Ta (Im-3m), substitutional Pd on the Ta site at the 1/2⟨111⟩ 71° mixed dislocation, 1/2⟨111⟩(110) slip system, dislocation line along ⟨111⟩, one defect every 8.5 Å along the dislocation by DFT (PBEsol) → distance from Pd to its nearest atom (at the core) 2.57 Å, Löwdin charge of Pd (at the core) 0.39 e, distance of its best site from the core's centre 1.4 Å, excess Voronoi volume of its best site in the clean core -4.4 %